Simulation summary

r²SCAN run on Au10In3 (space group P63/m) finished: 450 nm reflectance = 62 %, 550 nm reflectance = 61 %, 633 nm reflectance = 75 %, 650 nm reflectance = 78 %
r²SCAN run on K2Ta4O11 (space group R-3c) finished: G-modulus = 51.7 GPa, Young's modulus = 142 GPa, ν = 0.37, ρ_calc = 7.71 g cm⁻³, bulk modulus −V(∂P/∂V) = 189 GPa, universal anisotropic index = 8.9
r²SCAN run on half-Heusler HoAuPb finished: heat of formation = -0.82 eV/atom
r²SCAN run on Fr2KInF6 (space group Fm-3m) finished: cell volume per atom = 20.4 Å^3/atom
r²SCAN run on Zr3Co2PdAl3 (space group P-62m) finished: G-modulus = 64.1 GPa, Young's modulus = 167 GPa, ν = 0.30, ρ_calc = 6.48 g cm⁻³, bulk modulus −V(∂P/∂V) = 140 GPa, universal anisotropic index = 1.7
r²SCAN run on In4GaSn5 (space group Cmmm) finished: DOS at E_F with SOC = 0.50 per eV per atom
r2SCAN + spin-orbit coupling run on Eu2ScSbO6 (space group Fm-3m) finished: spin magnetization = 1.25 T
r2SCAN shifted to the HSE06 gap run on NaTlCaF6 (space group P42nm) finished: refractive index at 589 nm (E ⊥ c) = 1.47, refractive index along the c axis at 589 nm = 1.51
r²SCAN run on NaVMoO6 (space group Cm) finished: minimum vanadium–oxygen bond distance d_min = 1.62 Å, minimum molybdenum–oxygen bond distance d_min = 1.71 Å, minimum sodium–oxygen bond distance d_min = 2.32 Å
r²SCAN run on Sc2RhAl3 (space group P63/mmc) finished: mean atoms-in-molecules (AIM) charge on Sc = 1.47 e, mean atoms-in-molecules (AIM) charge on Rh = -3.74 e, mean atoms-in-molecules (AIM) charge on Al = 0.27 e
r²SCAN run on Pd6AuBi3 (space group C2/m) finished: real part of the dielectric function at 633 nm = -4.7, imaginary part of the dielectric constant at a wavelength of 633 nm = 20
r2SCAN+rVV10 run on Y3ZnTe2 (space group Immm) finished: Y 4d projected DOS at the Fermi level (states/eV per Y atom) = 0.70, Zn 3d projected DOS at the Fermi level (states/eV per Zn atom) = 0.012, Te 5s projected DOS at the Fermi level (states/eV per Te atom) = 0.006, Te 5p projected DOS at the Fermi level (states/eV per Te atom) = 0.082
r²SCAN run on LaYCo2Si2 (space group P4mm) finished: DOS at the Fermi level = 0.36 per eV per atom
r²SCAN run on La8RhPt5 (space group I-4) finished: 5d-projected electron count per Pt site in the occupied bands = 8.9, centroid of the occupied Pt 5d PDOS (E_F = 0) = -3.65 eV
r²SCAN run on ZnSn2O5 (space group Cmcm) finished: G-modulus = 58.1 GPa, Young's modulus = 155 GPa, ν = 0.34, ρ_calc = 6.08 g cm⁻³, bulk modulus −V(∂P/∂V) = 160 GPa, universal anisotropic index = 0.49
r2SCAN+rVV10 run on PbErInCl6 (space group P-31c) (remark: 4f levels left out) finished: calculated E_g = 3.73 eV
r²SCAN run on Ti3Al5 (space group Pmmm) finished: elastic constant C44 = 109 GPa, elastic constant C55 = 91.7 GPa, elastic constant C66 = 111 GPa
r²SCAN run on Y2(SeO3)3 (space group P63/m) finished: elastic constant C11 = 14.5 GPa, elastic constant C12 = 8.4 GPa, elastic constant C13 = 3.5 GPa, elastic constant C33 = 56.9 GPa, elastic constant C44 = 5.4 GPa
r²SCAN run on MnRhPtZn (space group F-43m) finished: minimum manganese–platinum bond distance d_min = 2.63 Å, minimum manganese–rhodium bond distance d_min = 2.63 Å, minimum rhodium–zinc bond distance d_min = 2.63 Å
r²SCAN run on ordered Zr0.5Ti0.5Ta (space group F-43m) finished: minimum titanium–tantalum bond distance d_min = 2.92 Å, minimum zirconium–tantalum bond distance d_min = 2.92 Å, minimum zirconium–titanium bond distance d_min = 2.92 Å
HSE run on PbFeBr5 (space group C2/c) finished: calculated E_g = 1.70 eV
r²SCAN run on CuAuO2 (space group C2/m) finished: magnetization M = 0.07 μB/atom
r²SCAN run on Y2RhIrIn4 (space group Amm2) finished: free-carrier plasma frequency = 4.12 eV, Fermi velocity v_F (rms) = 5.05 ×10⁵ m/s, product of resistivity and mean free path = 15.7 ×10⁻¹⁶ Ω m², lowest Drude plasma frequency = 3.89 eV, largest principal value of ω_p = 4.30 eV, resistivity × MFP along the best axis = 15.0 ×10⁻¹⁶ Ω m²
r²SCAN run on LaRh6Sn3Si (space group P-6m2) finished: real part of the dielectric function at 633 nm = 1.0, imaginary part of the dielectric constant at a wavelength of 633 nm = 20
r²SCAN run on LaY2Al (space group P4/mmm) finished: DOS at the Fermi level = 0.64 per eV per atom
r²SCAN run on MgCoZn2 (space group I4/mmm) finished: μ_0M_s = 0.24 T, spin polarisation at the Fermi level = -17 %
r2SCAN+rVV10 run on RbNa3Be4Cl12 (space group R32) finished: calculated minimum direct band gap = 6.12 eV
r²SCAN run on Zr2TiAs2 (space group P4/mbm) finished: 4d-projected electron count per Zr site in the occupied bands = 3.3, centroid of the occupied Zr 4d PDOS (E_F = 0) = -2.70 eV, 3d-projected electron count per Ti site in the occupied bands = 2.9, centroid of the occupied Ti 3d PDOS (E_F = 0) = -1.60 eV, 4s-projected electron count per As site in the occupied bands = 1.5, centroid of the occupied As 4s PDOS (E_F = 0) = -12.26 eV
r²SCAN run on Ti2AgC (space group R-3m) finished: bandwidth of hyperbolic dispersion = 0.00 eV, mean imaginary dielectric constant ε₂ due to interband transitions at wavelengths of 800 to 2500 nm = 45
r2SCAN+rVV10 run on Ba3Bi2Sb4 (space group C2/m) finished: mean atoms-in-molecules (AIM) basin volume for Ba = 30.4 Å3, mean atoms-in-molecules (AIM) basin volume for Bi = 41.3 Å3, mean atoms-in-molecules (AIM) basin volume for Sb = 40.1 Å3
r²SCAN run on La2RhGe6 (space group P-3m1) finished: 4s-projected electron count per Ge site in the occupied bands = 1.4, centroid of the occupied Ge 4s PDOS (E_F = 0) = -8.50 eV, 4p-projected electron count per Ge site in the occupied bands = 2.5, centroid of the occupied Ge 4p PDOS (E_F = 0) = -3.27 eV
r²SCAN run on Ca2Ni3AgSb4 (space group P-4m2) finished: cell volume per atom = 20.9 Å^3/atom